crystal  symmetry  case  functional  remark  surface energy γ [J m⁻²]
Pt4NiAg intermetallic  P4/mmm, No. 123  (110) facet, 5.8 Å slab  EAM (force field)  -  2.12
calcium iridium iron germanide CaIrFeGe2  I-4m2, No. 119  (100) facet, 6.1 Å slab  PET-OMat-S (machine-learned potential)  -  1.33
Pt2AgZn2 intermetallic  P4/mbm, No. 127  (100) facet, 7.3 Å slab  SCAN+rVV10  doubtful: it includes the strain energy of another functional's geometry  1.93
MnPd4Al5 intermetallic  P4/mmm, No. 123  (110) facet, 6.4 Å slab  DFT (r2SCAN)  -  1.39
AsHLi2Sr  Cmcm, No. 63  (100) facet, 8.4 Å slab  r²SCAN+SOC  doubtful: it includes the strain energy of another functional's geometry  0.71
MnNiCu2 intermetallic  I-4m2, No. 119  (100) facet, 7.2 Å slab  MS-B86bl  doubtful: it includes the strain energy of another functional's geometry  1.84
CaMnOS  Cmc2_1, No. 36  (100) facet, 3.7 Å slab  DFT (PBEsol)  not the ground state; doubtful: the cells may differ in a second way, such as a distortion that only some of them made, so their differences needn't come from the stated change  0.78
RhPt2Zn intermetallic  I4/mmm, No. 139  (100) facet, 7.7 Å slab  optPBE-vdW  doubtful: it includes the strain energy of another functional's geometry  1.81
In2Sn5 intermetallic  Immm, No. 71  (100) facet, 5.0 Å slab  DFT (PBEsol)  doubtful: the cell's symmetry or starting geometry may have kept it from a lower structure  0.44
vanadium cobalt nickel silicide VCo2NiSi5  Imm2, No. 44  (100) facet, 5.6 Å slab  DFT (PBEsol)  -  2.12
strontium tin antimonide Sr2SnSb2  P4/mbm, No. 127  (100) facet, 12.3 Å slab  hybrid DFT (HSE06)  doubtful: it includes the strain energy of another functional's geometry  0.32
titanium cobalt nickel silicide TiCo2NiSi2  P2_1/m, No. 11  (010) facet, 3.6 Å slab  hybrid DFT (HSE06)  doubtful: it includes the strain energy of another functional's geometry  2.35
MgAu4CuAl2 intermetallic  R-3m, No. 166  (10-10) facet, 3.9 Å slab  DFT (r2SCAN)  -  1.05
strontium zinc bismuth hydride SrZnBiH  P3m1, No. 156  (11-20) facet, 13.5 Å slab  PET-OMat-S (machine-learned potential)  -  0.44
HfZr4Ag intermetallic  P4/mmm, No. 123  (110) facet, 6.6 Å slab  HISS  doubtful: it includes the strain energy of another functional's geometry  1.67
magnesium nickel silicide MgNiSi  Pnma, No. 62  (110) facet, 10.1 Å slab  DFT-LDA  doubtful: it includes the strain energy of another functional's geometry  1.91
HfTi2C  Cmmm  (100) surface, 6.9 Å film  r²SCAN+SOC  -  1.97
BaCaSb  P4/nmm  (100) surface, 7.4 Å film  MACE-MPA-0 (machine-learned potential)  -  0.40
Pb7S5Se2  P-1, No. 2  (010) facet, 8.5 Å slab  hybrid DFT (HSE06)  -  0.36
Cr5Co intermetallic  Cmmm, No. 65  (100) facet, 4.0 Å slab  MACE-MPA-0 (machine-learned potential)  -  2.44
MgNi4P2  R-3m  (11-20) surface, 7.5 Å film  hybrid DFT (HSE06)  doubtful: it includes the strain energy of another functional's geometry  1.48
Ta2W intermetallic  P-3m1, No. 164  (11-20) facet, 9.1 Å slab  HISS  doubtful: it includes the strain energy of another functional's geometry  3.18
TiNiAs  Pnma  (001) surface, 10.6 Å film  MS1  doubtful: it includes the strain energy of another functional's geometry  2.03
Pd4Au3Sn2 intermetallic  C2/m, No. 12  (010) facet, 6.2 Å slab  r²SCAN+D3(BJ)  doubtful: it includes the strain energy of another functional's geometry  1.49